DFT results

## an O vacancy with added N near the interface of amorphous SiO2 on amorphous InGaZnO4 (model 2), 1.2 Å into the amorphous InGaZnO4 from interface 1
TASK results
remark: one site in one model; the glass itself may hold the carrier; an unsure charge correction; the same calculation in HSE06 missed its lab check
thermodynamic charge-state transition energy (+3/+1) measured from the valence band top of amorphous InGaZnO4: 0.38 eV

## H interstitial near the amorphous Al2O3/amorphous InGaZnO4 interface, host a-InGaZnO4, depth from interface 1: 1.7 Å, bonded neighbors: 1 O at q = +1, 2 In at q = -1
HISS results
remark: one site in one model; one charge is only metastable; the glass itself may hold the carrier; its depth differs with its charge; the same calculation in HSE06 missed its lab check
thermodynamic charge-state transition energy (+1/-1) measured from the valence band top of amorphous InGaZnO4: 3.73 eV

## interstitial O near the interface of amorphous HfO2 on amorphous InGaZnO4, 1.8 Å into the amorphous HfO2 from interface 1, bonded to 3 Hf at charge +2, bonded to 1 Ga + 2 Hf + 1 In at charge -2
HSE06 results
remark: one site in one model; a metastable level; the defect moves or rebonds away from this site; not converged with the cell's size; this method missed its lab check
thermodynamic charge-state transition energy (+2/+1) measured from the valence band top of amorphous InGaZnO4: 2.07 eV
CTL (+2/+1) depth below the a-InGaZnO4 CBM: 0.56 eV
thermodynamic charge-state transition energy (+2/+1) measured from the valence band top of amorphous HfO2: 1.75 eV
CTL (+2/+1) depth below the a-HfO2 CBM: 3.80 eV